Task: estimate the r2SCAN result for SrAg4Al4 (I4/m).
Answer: reflectance (450 nm) 61 %, reflectance (550 nm) 65 %, reflectance (633 nm) 62 % and reflectance (650 nm) 62 %

Q: What does HSE06 give for C18H8CuF4N2O4 (P-1)?
A: The calculated band gap is 3.7 eV.

Q: What does r2SCAN+rVV10 give for Li2TlScCl6 (R-3)?
A: The formation energy is -2.1 eV per atom.

Task: estimate the r2SCAN result for KPt4Ge4 (I422).
Answer: nearest neighbours (Pt–Ge) 2.49 Å and nearest neighbours (K–Pt) 3.41 Å

Task: estimate the r2SCAN+rVV10 shifted to the HSE06 gap result for C16H13NO7Zn (P-1).
Answer: onset of direct absorption at 1 per μm 3.66 eV, calculated onset above band gap 0.07 eV, onset of direct absorption at 10 per μm 3.93 eV, direct absorption at 589 nm 0.00 per μm and efficiency of an ideal solar cell 0.5 μm thick by direct absorption 0.6 %

Q: What does r2SCAN give for LaNi2Cu3 (P6/mmm)?
A: The plasma frequency is 3.73 eV, the rms Fermi velocity is 4.89 ×10⁵ m/s, the resistivity times mean free path is 18.5 ×10⁻¹⁶ Ω m², the lowest plasma frequency is 3.55 eV, the highest plasma frequency is 4.06 eV and the resistivity times mean free path along best axis is 16.2 ×10⁻¹⁶ Ω m².

Task: estimate the r2SCAN+rVV10 result for CsBaAcCl6 (P-31c).
Answer: nearest neighbours (Ac–Cl) 2.89 Å, nearest neighbours (Ba–Cl) 3.06 Å and nearest neighbours (Cs–Cl) 3.44 Å

Task: estimate the r2SCAN result for ScNi2Au (P4/mmm).
Answer: resistivity times mean free path along worst axis 58.6 ×10⁻¹⁶ Ω m²